DFT results

At the GGA-PBEsol level, YPtZn (I4mm) shows an elastic stiffness constant C<sub>13</sub> of 104.4 GPa, an elastic stiffness constant C<sub>33</sub> of 143.9 GPa, an elastic stiffness constant C<sub>44</sub> of 29.75 GPa, a Poisson's ratio (Hill) of 0.380, an aggregate compressional wave velocity V<sub>P</sub> of 3.831 km s⁻¹ and a transverse elastic wave velocity in the polycrystal of 1.687 km s⁻¹.